With r²SCAN+rVV10, we obtain for K2Se3 (#36) a density of 3.50 g/cm3, an energy relative to the most stable decomposition products of -40 meV atom⁻¹ and a cohesive energy Ec of 2.95 eV per atom. Measurements on it find a density of 3.31 g/cm³ (directly measured, not X-ray density).
With r²SCAN+U, we obtain for CsFeO3 (P-1) a density of 4.65 g/cm3 and an energy relative to the most stable decomposition products of 52 meV atom⁻¹.
Calculations on Ni5Ca2O12 (#2) with PBEsol yield a density of 4.41 g/cm3.
With r²SCAN, we obtain for Mn3Ca2Ba2O9 (#44) a density of 5.26 g/cm3, an energy relative to the most stable decomposition products of 58 meV atom⁻¹ and a cohesive energy Ec of 5.35 eV per atom.
Calculations on PrCoAl4 (Pmma) with PBE yield a density of 4.74 g/cm3, an energy relative to the most stable decomposition products of -9 meV atom⁻¹ and a density of states at the Fermi level of 0.29 per eV per atom.
Calculations on Tm4O5Te (#164) with r²SCAN yield a density of 9.64 g/cm3 and an energy relative to the most stable decomposition products of 112 meV atom⁻¹.
With r²SCAN+rVV10, we obtain for Sn2Ag3Lu3Se8 (#166) a density of 7.46 g/cm3, an energy relative to the most stable decomposition products of 54 meV atom⁻¹ and a cohesive energy Ec of 4.33 eV per atom.
With r²SCAN, we obtain for CaGe3Se4 (Pm) a density of 4.81 g/cm3, an energy relative to the most stable decomposition products of 72 meV atom⁻¹ and a cohesive energy Ec of 3.67 eV per atom.
With r²SCAN, we obtain for Ir6V2B (#225) a density of 17.37 g/cm3, an energy relative to the most stable decomposition products of 122 meV atom⁻¹, a cohesive energy Ec of 6.88 eV per atom and a density of states at the Fermi level of 0.69 per eV per atom.
Calculations on GaLiSi2O6 (#72) with r²SCAN yield a density of 2.88 g/cm3, an energy relative to the most stable decomposition products of 19 meV atom⁻¹ and a cohesive energy Ec of 5.78 eV per atom.
Calculations on Ni2SiP (P212121) with PBE yield a density of 5.72 g/cm3, an energy relative to the most stable decomposition products of 79 meV atom⁻¹, a cohesive energy Ec of 4.80 eV per atom and a density of states at the Fermi level of 0.49 per eV per atom.
With r²SCAN, we obtain for TiCuF6 (#123) a density of 3.08 g/cm3, a cohesive energy Ec of 4.58 eV per atom and a density of states at the Fermi level of 0.282 per eV per atom.
Calculations on ScBH (#166) with PBE yield a density of 3.33 g/cm3, an energy relative to the most stable decomposition products of 52 meV atom⁻¹, a cohesive energy Ec of 4.92 eV per atom and a density of states at the Fermi level of 0.33 per eV per atom.
With r²SCAN, we obtain for YbB2 (P6/mmm) a density of 9.32 g/cm3, an energy relative to the most stable decomposition products of 14 meV atom⁻¹, a cohesive energy Ec of 5.30 eV per atom and a density of states at the Fermi level of 1.57 per eV per atom. In the lab, it shows a density of 9.47 g/cm³ (hexagonal, theoretical density).
With r²SCAN+rVV10, we obtain for SO3 (P21/c) a density of 2.62 g/cm3, an energy relative to the most stable decomposition products of -205 meV atom⁻¹ and a cohesive energy Ec of 4.07 eV per atom. Experiment gives it a density of 2.42 g/cm³ (asbestos-like form). Experiment gives SO3 (phase not stated) a cohesive energy of 1480.8 kJ/mol (298 K).
Calculations on NaBeAs (P63/mmc) with r²SCAN+rVV10 yield a density of 3.21 g/cm3, an energy relative to the most stable decomposition products of -115 meV atom⁻¹ and a cohesive energy Ec of 3.22 eV per atom. When it is measured, the density is 3.16 g/cm³ (Ni2In type, directly measured density).